Simulation summary

formula & system & method & remark & core-level Fe 2p3/2 binding energy (from the vacuum level of the adsorbate-free surface, calibrated to one measured line) [eV] \\
\hline
hydroxylated α-Al2O3(0001), with 15.3 bridging OH per nm² & Fe atom (in C4FeO4; bonded to 4 C, and to O of the surface) of the adsorbed product of the step Fe(CO)5 → Fe(CO)4* + CO, coverage 0.73 per nm² & r²SCAN ΔSCF on r²SCAN+rVV10 geometries & its lab check passed, but had no case like this; its calibration, in a metal, may not carry over; the product may have lower forms; less sure, as electrons probably drifted into a level that the hole pulls down; less sure for a transition metal in a compound & 713.56 \\